formula, space group, case, method, result, experiment
rhombohedral B2Al5As4Bi3, R3m, -, PET-OMat-S (machine-learned potential), shear modulus (Hill average) 27.41 GPa; Young's modulus (Hill average) 71.11 GPa; elastic constant C11 87.34 GPa; elastic constant C12 38.75 GPa; elastic constant C13 39.51 GPa; elastic constant C33 121.9 GPa, -
triclinic niobia, P-1, 16 GPa, HSE06+D3, lattice constant a 3.763 Å; lattice constant b 4.009 Å; lattice constant c 5.127 Å; density 6.176 g/cm³; mean distance to the nearest neighbour 1.853 Å; shortest distance from O to its first shell of neighbours 1.820 Å, Nb2O5 (monoclinic) at ambient pressure: density 4.6 g/cm³
CaY3Al8, R3m, -, r2SCAN meta-GGA, volume 20 Å³ per atom, -
rhombohedral ordered GaTe0.5S0.5, R3m, -2% uniaxial deformation along [1-100], sX-LDA, calculated band gap 1.0 eV, -
tetragonal Al3ZnPt4Ce2, P-4m2, -, r2SCAN meta-GGA, density of states within about 0.2 eV of the Fermi level 1.336 states/eV per atom; spin polarisation near the Fermi level 46.40 %; largest spin moment on one atom 0.604 μB, -
rhombohedral ordered Li0.5Na0.5PbCl3, R3, -, DFT (PBEsol), volume 26 Å³ per atom, -
monoclinic NiPd2RuSi4, Pm, -, MACE-MPA-0 (machine-learned potential), volume 14 Å³ per atom, -
monoclinic Mo3Se2S2, C2/m, -, PET-OMat-S (machine-learned potential), volume 18 Å³ per atom, -